{"compound": "uncovered (0001) face of ruthenium", "system": "W atom (in Cl4W; bonded to 4 Cl, and to 3 Ru of the surface) of reacted WCl6 (split into Cl4W (on Ru) and 2 × Cl (on Ru)), coverage 0.99 per nm²", "method": "r2SCAN+rVV10", "remark": "other products may be lower", "W-Cl bond length (min) [Å]": 2.29, "longest W–Cl bond length [Å]": 2.45, "shortest W(adsorbate)–Ru(surface) bond length [Å]": 2.32, "d_max(W–Ru) to the surface [Å]": 3.05, "height z (z = 0 at the top heavy atom of the adsorbate-free surface) [Å]": 2.1}
{"compound": "rutile GeO2 (P42/mnm) with Ti on 2.08% of the Ge sites (7.5×10²⁰ cm⁻³)", "system": "periodic array of neutral dopants, at the undoped r2SCAN lattice, no spin-orbit coupling", "method": "r2SCAN meta-GGA", "remark": "not checked against measurements", "energy shift of the top of the valence band on doping, with the cores of the host atoms lined up [eV]": -0.002, "spectral weight retained by the valence band edge [%]": 100, "projection of the VBM state onto Ti [%]": 0.0, "conduction-band shift ΔEc relative to the undoped crystal, aligned at the host cores [eV]": 0.093, "CBM spectral weight [%]": 95, "percentage contribution of titanium to the conduction band minimum (CBM) [%]": 1.5}
{"compound": "4-atom In cluster on bare β-Mo₂N(001)", "system": "lowest form found, unreacted with the surface", "method": "DFT (PBEsol)", "remark": "the same calculation in r2SCAN+rVV10 missed its lab check", "energy gain per atom on clustering of isolated adatoms (positive if clustering is favorable) [eV]": 0.09, "energy cost of splitting off one atom as an isolated adatom [eV]": 0.18, "Eb = (E_slab + n E_atom − E_cluster/slab)/n [eV]": 3.31, "energy cost of dividing into two surface-bound clusters with 2 and 2 atoms [eV]": 0.65}
{"compound": "OH adsorbed on the Rh(211) surface precovered with 2.8 × 10^14 CH₂CHCH₂/cm²", "system": "1.07 nm² cell", "method": "rev-vdW-DF2", "shortest interfacial O–Rh bond, adsorbate O to surface Rh [Å]": 2.10, "length of the O–H bond in the adsorbed state [Å]": 0.98}
{"compound": "corundum (Al₂O₃)", "system": "beryllium-on-aluminum substitution (Be_Al), charge +2, spin 3/2, about C3 symmetry, nucleus: Be with 3 O at 1.58 Å, part of the defect, 2.84 Å from the atom with the most spin", "method": "HSE06 hybrid DFT", "isotropic hyperfine coupling constant for ⁹Be [MHz]": 0.25, "⁹Be anisotropic hyperfine parameter b (A∥ = a + 2b) [MHz]": -0.18, "⁹Be quadrupole coupling constant [MHz]": 2.18, "EFG asymmetry parameter η": 0.00, "atomic spin population (Voronoi partitioning) [electrons]": -0.005, "s-orbital spin population in the atom's PAW sphere [electrons]": -0.001}
{"compound": "Ge", "system": "complex of a substitutional nitrogen impurity and oxygen in an interstitial position (N_Ge–Oᵢ), net spin 1 μB at charge 0 and 0 μB at charge -1", "method": "DD-r2SCAN", "remark": "such barriers missed their lab check, and real ones can be far lower", "classical electron-capture energy barrier from the crossing of the configuration-coordinate curves, initial charge 0 [eV]": 0.02}
{"compound": "bixbyite In₂O₃", "space_group": "Ia3̄, cubic", "system": "complex of a gallium-on-indium substitution and a nitrogen-on-oxygen substitution (Ga_In–N_O), charge +2, spin 1/2, on the In site with 6 O at a mean 2.19 Å, about C1 symmetry, nucleus: In with 6 O at 2.13 to 2.34 Å, 3.32 Å from the atom with the most spin", "method": "r2SCAN on HSE06 geometries", "remark": "the isotropic part lacks core polarization", "isotropic hyperfine coupling constant a_iso for ¹¹⁵In [MHz]": 96.1, "anisotropic ¹¹⁵In hyperfine interaction constant b (A∥ = a + 2b) [MHz]": 7.94}
{"compound": "amorphous In-Ga-O with In:Ga = 1:2", "system": "In atom (neighbours O at 2.08, 2.19, 2.19, 2.21, 2.27 and 2.47 Å; nearest metal Ga at 3.12 Å; 3.1 Å from the defect) at interstitial H (charge +1; as a hydroxyl; nearest metals Ga at 2.4 Å, In at 2.6 Å, In at 2.7 Å, In at 2.9 Å and Ga at 3.1 Å)", "method": "LAK on r2SCAN geometries", "remark": "such values missed their lab check, which had only other elements; a learned potential made the glass; the sign means little, as η is near 1", "¹¹⁵In NMR quadrupolar coupling parameter C_Q [MHz]": -217, "EFG asymmetry parameter η": 1}
{"compound": "polar orthorhombic (Pca21) Hf0.5Zr0.5O2 with Be on 3.12% of the cation sites and compensating vacancies on 1.56% of the O sites", "system": "(111) film at -2% biaxial strain, one quasi-random Zr16Hf15BeO63 cell, uniform polarization reversal with oxygen crossing the cation planes, through Pbcm", "method": "r2SCAN+rVV10", "remark": "this method missed its lab check; real films switch at far lower fields", "homogeneous-switching coercive field from the path's steepest slope, forward [MV/cm]": 14.3, "intrinsic Ec from the steepest slope of the path (backward) [MV/cm]": 15.7}
{"compound": "reaction iPr-amd* → CH3CH(CH2)NC(CH3)NCH(CH3)CH3* + H* on Ni/Si-terminated NiSi(010) (axes b < a < c)", "system": "iPr-amd: N,N'-diisopropylacetamidinate", "method": "r2SCAN+rVV10//rev-vdW-DF2", "remark": "the same calculation in rev-vdW-DF2 missed its lab check", "Ea from the adsorbed reactant [eV]": 1.00}
{"compound": "AlN", "system": "gold-on-aluminum substitution (Au_Al), net spin 1 μB at charge -1 and 0 μB at charge -2", "method": "HISS", "remark": "such values missed their lab check", "vertical emission energy for radiative electron capture at charge state -1 [eV]": 2.64, "vertical absorption energy for exciting an electron from the defect at charge -2 to the conduction band [eV]": 4.15, "vertical emission energy for recombination of a valence band hole with the defect in charge state -2 [eV]": 2.47, "vertical absorption energy for exciting a valence band electron to the defect at charge -1 [eV]": 3.97}
{"compound": "galena (PbS)", "space_group": "Fm-3m", "system": "interstitial W", "method": "G0W0 from r2SCAN + r2SCAN+rVV10 relaxation energies", "remark": "a lower state may be missing; spin-orbit coupling matters here, and is left out; less sure for a partly filled d or f shell; a charge may not be stable; an unsure finite-size correction; not converged with the cell's size; not checked against measurements", "(6+/5+) transition level above the valence band [eV]": 0.23}
{"compound": "In-Ga-Zn oxide (amorphous, 4:1:1 metal atomic ratio)", "system": "In atom (bonded to 6 O; to 5 O without the defect; 2.50 Å from the defect) at interstitial H (charge +1; as a hydroxyl; nearest metals In at 2.5 Å, In at 2.6 Å, In at 2.6 Å, In at 2.7 Å and Ga at 2.8 Å)", "method": "r2SCAN meta-GGA", "remark": "not checked against measurements; a learned potential made the glass; without the cell's charged background, about 0.2 eV higher per unit of positive charge; with the core hole its sign may differ", "In 1s binding energy shift in the initial-state approximation, relative to the In mean in the pristine film [eV]": 0.06, "initial-state In 1s core-level binding energy shift relative to the same atom in the defect-free structure [eV]": 0.16}
{"compound": "the gas-phase abstraction Ni(Me-amd)2 + H → Ni(CH3NC(CH3)NCH2)(Me-amd) + H2", "system": "Me-amd: N,N'-dimethylacetamidinate", "method": "r2SCAN-D4//ωB97X-D3(BJ)", "remark": "the same calculation in ωB97M-V missed its lab check on transition metals' reaction enthalpies; spin-contaminated", "molar reaction enthalpy ΔrH at T = 298 K [kJ mol⁻¹]": -96.5}
{"compound": "SiH₃SiH₂ on F-precovered Mo(321) (10.8 F/nm²)", "system": "1.11 nm² cell", "method": "rev-vdW-DF2", "remark": "an adsorbed state may be short-lived", "net Bader charge of the adsorbate [e]": -0.25, "adsorption-induced work function change [eV]": 0.12, "highest-frequency harmonic mode of the adsorbate [cm-1]": 2193}
{"compound": "Si-O bond-breaking reaction between the SiON model cluster Si(OH)₃-OSi(NH₂)₃ and water in aqueous solution", "system": "3 further explicit waters, in pure water, associative path", "method": "ωB97M-V/SMD//B3LYP-D4", "remark": "this method missed its lab check", "overall free-energy barrier ΔG‡ (25 °C, largest climb from the reactants or any earlier minimum) [kJ mol⁻¹]": 77.2, "log10 k (Eyring, per bond, k in s⁻¹, 25 °C, pure water)": -0.7}